First-principles data

PBEsol run on Ru₂CuAl [No. 225] finished: theoretical Eg = 0.00 eV
r2SCAN run on ZrWN [P3m1] finished: second-order elastic constant C13 = 182.6 GPa, second-order elastic constant C33 = 437.1 GPa, second-order elastic constant C44 = 109.9 GPa, Drude plasma energy ħω_p averaged over directions = 5.062 eV, in-plane Drude plasma frequency = 4.839 eV, bare c-axis plasma frequency ωp,c = 5.481 eV
PBEsol run on Hf2MoTiN4 [I4/mmm] finished: average volume per atom = 10.6 Å^3/atom
SevenNet-l3i5 (machine-learned potential) run on BeSO4 [I-4], +2% biaxial strain in the (001) plane, other dimensions held finished: strain energy = 1.793 meV/atom, average in-plane stress (tensile positive) = 1.139 GPa
PBEsol run on Pt₃Ni₂ [No. 164] finished: density of states within about 0.2 eV of the Fermi energy = 1.851 states/eV per atom
PBEsol run on antifluorite Na2Se [Fm-3m] finished: theoretical Eg = 2.01 eV
LDA run on MgAg₂In [No. 225] finished: average volume per atom = 17.6 Å^3/atom
PBEsol run on δ′-NbN [P63/mmc], +1.2% biaxial strain in the (0001) plane finished: electrical resistivity at 300 K = 15.1 μΩ cm; vs expt.: unstrained NbN (phase not stated): resistivity 78 μΩ cm